Calculated properties

Formula & Symmetry & System & Functional & Remark & Result \\
\hline
N3 S1 Zr4 & P63/mmc, No. 194 & - & DFT-r2SCAN & - & logarithmic mean energy of the phonons that couple in r2SCAN 27.1 meV; London penetration depth without defects in r2SCAN 57 nm; coherence length without defects in r2SCAN 119 nm; spread of the superconducting gap over the Fermi surface in r2SCAN 26 %; product of λ and the phonons' mean square energy in r2SCAN 723 meV² \\
olivine magnesium orthogermanate & - & temperature: 300, bands: hse06, carriers: electrons, doping: 19 & phonons at Γ and the response to a field (r2SCAN) & - & static permittivity, as AMSET was given it 7.5; polar phonon's effective energy 75 meV \\
Cs3In4Bi4 & I4/mmm & - & r2SCAN+rVV10 & - & spin polarisation of the current, negative for the minority spin 0.0 %; root-mean-square Fermi velocity 8.82 10⁵ m/s; lowest plasma frequency of any direction 0.49 eV; resistivity times mean free path 36.8 10⁻¹⁶ Ω m²; resistivity times mean free path, along the best axis 24.8 10⁻¹⁶ Ω m²; highest plasma frequency of any direction 4.33 eV \\
Ba2 Ge1 S1 & Pnma, No. 62 & - & r2SCAN+rVV10 & - & volume 32.4 Å³/atom \\
rubidium dichromate & C2/c, No. 15 & - & DD-r2SCANH with spin-orbit coupling & - & calculated band gap 6.21 eV \\
Hf1 Nb1 Si1 & Pnma, No. 62 & - & DFT-PBEsol & - & magnetic moment 0.00 μB/atom \\
F1 K4 Se4 Ta1 & P-43m, No. 215 & - & r2SCAN with independent particles and HSE06's gap, at long wavelengths & - & long-wave birefringence by independent particles 0.000; long-wave refractive index by independent particles 1.95 \\
Li2BiInS4 & C2/c & - & DFT-r2SCAN & - & formation energy -0.94 eV/atom \\
Ba2Al2GeSi & P-6m2 & - & r2SCAN+rVV10 & - & magnetic moment 0.00 μB/atom \\
I3 In1 Pb1 & Cmcm, No. 63 & - & BEEF-vdW & - & formation energy -0.64 eV/atom \\
arsenopyrite-type RuSbTe & - & - & DFT-r2SCAN & - & static dielectric constant 30.3 \\
ZnICl & Cmc21 & - & DFT-r2SCAN & - & volume 33.0 Å³/atom \\
beta-lithium stannate & - & - & DFT-r2SCAN & - & magnetic moment 0.00 μB/atom \\
Ba1 H8 Mg2 Rh1 & R-3m, No. 166 & - & r2SCAN+rVV10 & - & width of the clear window above the lowest plasmon 0.00 eV; width of the hyperbolic range of photon energy 0.00 eV; chroma C* 41; lightness L* 54; redness a* -25; yellowness b* 33 \\
Ge1 Li2 O6 Te1 & R3, No. 146 & spin polarisation off & DFT-r2SCAN & - & density 5.50 g/cm³; cohesive energy 4.32 eV/atom \\
Au2 Ca1 Li1 & Fm-3m, No. 225 & - & DFT-r2SCAN & - & density 9.01 g/cm³; energy above competing phases 48 meV/atom; cohesive energy 3.27 eV/atom; states at Fermi level 0.33 per eV per atom \\
Au1 Cl2 I1 & C2/m, No. 12 & - & r2SCAN+D4 & - & formation energy -0.35 eV/atom \\
C1 Sn1 Ti3 & Pm-3m, No. 221 & - & DFT-PBEsol & - & formation energy -0.66 eV/atom \\
LiCuSn4Te5 & I-4 & - & DFT-HSE06 & - & calculated least direct gap 0.64 eV \\
antifluorite Li2S & Fm-3m & - & strained cells' stresses (r2SCAN) & - & longitudinal modulus, as AMSET was given it 89 GPa \\
Cl1 In1 S1 & R3m, No. 160 & - & r2SCAN, averaged at 300 K & - & mean hole mass 1.45 mₑ \\
mercury(II) tellurite & P21, No. 4 & - & r2SCAN+rVV10 & without LO-TO splitting & highest zone-center phonon 765 cm-1 \\
Al1 Cu2 Mg1 & P63/mmc, No. 194 & - & r2SCAN, for the best-conducting or the mean polarisation & above a zero of ε1 at 2.93 eV that is too damped to count & energy of the lowest plasmon for the best-conducting or the mean polarisation 14.56 eV \\
Cu2ZnGeO4 & Pc & - & DFT-r2SCAN & - & formation energy -1.16 eV/atom \\
Ca1 In7 Sn1 & Cm, No. 8 & - & DFT-r2SCAN & - & cohesive energy 2.63 eV/atom \\
pentatitanium trisilicide & P63/mcm, No. 193 & - & DFT-r2SCAN & - & Fermi velocity 2.88 10⁵ m/s \\
Ac2 Ba5 Nb16 O40 & P2/m, No. 10 & - & DFT-r2SCAN & - & volume 13.8 Å³/atom \\
H4 Mg1 Sr1 & Cmc21, No. 36 & - & DFT-r2SCAN & without LO-TO splitting & highest zone-center phonon 1435 cm-1 \\
As1 Bi1 Ca1 Sr1 Zn1 & Cmc21, No. 36 & - & HSE06 with spin-orbit coupling & - & Rashba coefficient of the valence edge in HSE06 2.15 eV Å; overall share of the conduction edge's spins on one axis in HSE06 100 %; excess of the least direct gap over the band gap with spin-orbit coupling in HSE06 0.03 eV; overall share of the valence edge's spins on one axis in HSE06 100 %; valley splitting of the valence edge in HSE06 0.000 meV \\
As1 O3 Sb1 & Pbca, No. 61 & - & r2SCAN+rVV10 & - & calculated band gap 2.80 eV \\
CaI3(SCN) & Pmn21 & - & r2SCAN+rVV10 & - & volume 30.1 Å³/atom \\
Ge1 Hf1 Rh1 & P-62m, No. 189 & - & DFT-PBEsol & - & density 12.22 g/cm³; states at Fermi level 0.69 per eV per atom \\